compound & case & theory & remark & result \\
\hline
methyl-terminated amorphous SiO₂ with residual OH (2.8 Si-CH₃ and 1.4 OH per nm²), a model of SiOCH & TaCl5 adsorbed, 1.45 nm² cell & rev-vdW-DF2//r2SCAN+rVV10 & not checked against measurements; one patch of a glass that a learned potential made; the slab may have a lower form & non-dissociative adsorption energy (negative if bound) -0.80 eV \\
wurtzite AlN with B on 4.17% of the cation sites & (0001) film at +1% biaxial strain, one quasi-random Al46B2N48 cell & DFT (PBEsol) & not checked against measurements & cell length a 3.122 Å; unit-cell parameter c 4.919 Å \\